According to r2SCAN+rVV10, an atomically thin sheet of ZrTeS4 (P2/m, monoclinic) (number of layers: 3) (remark: doubtful) has a hole conductivity effective mass (directional harmonic mean) of 0.178 mₑ.
According to LDA, Cu2SiSe3 (Cmc21) has a hole conductivity effective mass (directional harmonic mean) of 0.648 mₑ.